Calculated properties

rev-vdW-DF2 run on Ag3Zn3Pd2La4 (Fmm2) finished: DOS within ~0.4 eV of E_F = 0.744 states/eV per atom
HSE run on ZrNi2P2 (I4/mmm) finished: atomic volume = 12.7 Å^3/atom